formula, symmetry, method, result
KPN₂, "I4̄2d, No. 122", r2SCAN, Bader volume averaged over K sites 16.2 Å3; Bader volume averaged over P sites 3.3 Å3; Bader volume averaged over N sites 15.0 Å3
TbZrSb, I4/mmm, r2SCAN+rVV10, Bader volume averaged over Tb sites 19.9 Å3; Bader volume averaged over Zr sites 20.2 Å3; Bader volume averaged over Sb sites 35.3 Å3